DFT results

Task: estimate the DFT-r2SCAN result for In<sub>2</sub>NpO<sub>6</sub> [P4<sub>2</sub>/mnm, no. 136].
Answer: electron mass (in the ab plane) 2.5 m_e and electron mass (along c) 4.2 m_e

Task: estimate the r2SCAN+U result for NaCeTi<sub>2</sub>O<sub>6</sub> [Pmn2<sub>1</sub>, no. 31].
Answer: electron mass (along a) 0.66 m_e, electron mass (along b) 1.5 m_e and electron mass (along c) 1.5 m_e

Q: What does DFT-r2SCAN give for Th2N2S [P-3m1]?
A: The electron mass (in the ab plane) is 0.66 m_e and the electron mass (along c) is 1.0 m_e.

Task: estimate the DFT-r2SCAN result for KCe<sub>2</sub>PaO<sub>6</sub>(O<sub>2</sub>) [P2/m, no. 10].
Answer: electron mass (along b) 9.2 m_e, electron mass (normal to the bc plane) 27 m_e and electron mass (along c) 32 m_e

Q: What does r2SCAN+rVV10 give for BaMg<sub>5</sub>Bi<sub>4</sub> [P-3m1, no. 164]?
A: The electron mass (in the ab plane) is 0.25 m_e and the electron mass (along c) is 0.63 m_e.

Task: estimate the r2SCAN+U result for MgV<sub>5</sub>O<sub>12</sub> [P1, no. 1].
Answer: electron mass (at 18° from [1−10]) 2.1 m_e, electron mass (at 13° from c) 3.9 m_e and electron mass (at 24° from [110]) 8.7 m_e

Task: estimate the DFT-r2SCAN result for Lu<sub>2</sub>CuO<sub>4</sub> [I4/mmm, no. 139].
Answer: electron mass (in the ab plane) 0.60 m_e

Task: estimate the DFT-r2SCAN result for LiPdF5 [C2/c].
Answer: electron mass (along c) 0.66 m_e, electron mass (normal to the bc plane) 11 m_e and electron mass (along b) 45 m_e